Compound  Symmetry  Functional  ΔE_f [eV per atom]
CaIBr  #14  r2SCAN+rVV10  -2.04
CdHgCs2Br6  #164  r2SCAN+rVV10  -1.33
Ag2Li  #139  DFT-r2SCAN  -0.11
Ru2LuSi2  #139  DFT-r2SCAN  -0.92
Zn3Pt4Ge3Si2  #215  DFT-r2SCAN  -0.40
Cd4KAs3  #123  DFT-r2SCAN  -0.33
BiPdCa  #216  DFT-PBE  -0.71
CuTeSCl  #14  r2SCAN+rVV10  -0.40
CuLa2  #62  DFT-r2SCAN  -0.12
In2BN  Pma2  r2SCAN+rVV10  -0.63
AlYBr6  #146  r2SCAN+rVV10  -1.67
Tc2Al3  P-3m1  r2SCAN+rVV10  -0.15